Computed values

- cubic MnRh3 (space group Pm-3m): r2SCAN average Bader volume of Mn 9.8 Å³, average Bader volume of Rh 15.0 Å³
- tetragonal SnGe2O4 (space group P42/mbc): r2SCAN average Bader volume of Sn 9.8 Å³, average Bader volume of Ge 20.2 Å³, average Bader volume of O 13.8 Å³